{"formula": "unsupported ultrathin film of alpha-phase Al2O3 (corundum, R-3c) consisting of 6 cation layers parallel to (11-20)", "case": "indexed on a 4.8 × 4.8 × 13.0 Å cell, bare", "xc": "r2SCAN+rVV10", "remark": "not checked against measurements", "tensile (+) or compressive (−) surface stress along the cell's 5.12 Å axis [N/m]": 0.50, "in-plane surface stress normal to the 5.12 Å lattice vector (positive = tensile) [N/m]": 3.37, "abs. shear surface stress (along the 5.12 Å cell axis) [N/m]": 1.27}
{"formula": "substrate-free brookite-type TiO2 film ((100) orientation, 10 cation layers)", "case": "indexed on a 9.2 × 5.4 × 5.1 Å cell, bare", "xc": "r2SCAN+rVV10", "remark": "not checked against measurements", "tensile (+) or compressive (−) surface stress along the cell's 5.12 Å axis [N/m]": -4.37, "in-plane surface stress normal to the 5.12 Å lattice vector (positive = tensile) [N/m]": -1.31, "abs. shear surface stress (along the 5.12 Å cell axis) [N/m]": 0.00}